Calculated properties

r2SCAN run on Pt4Rh4W (space group I4/mmm) finished: bulk modulus = 289 GPa
r2SCAN run on HfTiCSe (space group P63mc) finished: band centre from the Fermi level (filled shells, Se 4p) = -4.81 eV
r2SCAN+U run on Mg4Mn5O18Te3 (space group C2/c) finished: nearest neighbours (Te–O) = 1.91 Å, nearest neighbours (Mg–O) = 1.92 Å, nearest neighbours (Mn–O) = 2.03 Å
r2SCAN shifted to the HSE06 gap run on C2CaO6Rb2 (space group R-3m) finished: refractive index at 589 nm (across c) = 1.66, refractive index at 589 nm (along c) = 1.51